{"formula": "Si(100)-(2×1):H with one H per dimer atom versus amorphous HfO2 with 6.7 OH nm⁻²", "case": "initial uptake of tetrakis(dimethylamido)hafnium after the inhibitor butylphosphonic acid (100 Pa; a full layer wherever it stays), precursor partial pressure 10 Pa", "xc": "transition-state theory on optB88-vdW//r²SCAN+rVV10 (no better than guessing on published processes)", "remark": "r2SCAN+rVV10 missed its lab check on sticking probabilities; first steps on ideal surfaces, not a film's selectivity; one patch of a glass that a learned potential made; this approach missed its lab check on selectivity; uptake on HfO2 is rough", "uptake-rate ratio of hydrogen-passivated silicon to HfO2 at 150 °C (log10 scale)": -46.3, "uptake-rate ratio of hydrogen-passivated silicon to HfO2 at 250 °C (log10 scale)": -37.0, "uptake-rate ratio of hydrogen-passivated silicon to HfO2 at 350 °C (log10 scale)": -30.7}